Simulation summary

Q: What does r2SCAN give for orthorhombic Mn<sub>3</sub>Pd<sub>3</sub>Au<sub>2</sub> [Cmmm]?
A: The d(log moment)/d(log volume) is 0.30 and the K is 143 GPa.